Calculated properties

L21 Ni2MnGa by r2SCAN -> volume 12.0 Å³/atom